First-principles data

compound, space group, method, result
GaSc₅N₆, "Amm2, No. 38", HSE06, computed band gap 1.84 eV
Ti₂NbVSi₄, "Pmmm, No. 47", PET-OMAD-S (machine-learned potential), heat of formation -0.50 eV atom⁻¹